Simulation summary

According to PBEsol, the (11-20) surface of IrCu (P-6m2) (8.0 Å film) has an E$_{vac}$ − E$_{F}$ of 4.70 eV.
According to PBEsol, neutral v$_{C}$ (next to 3 Si and 1 Sn) in ordered Ge$_{0.5}$SiSn$_{0.5}$C (Cm, monoclinic) (supercell size: 36 atoms, reference: pure elements) has a defect formation energy of 0.92 eV.